First-principles data

crystal, symmetry, case, method, remark, surface formation energy [J/m^2]
ordered Ta1.5Nb0.5Mo, P4/mmm, "(110) slab, 9.1 Å thick film", HSE, doubtful: it includes the strain energy of another functional's geometry, 2.72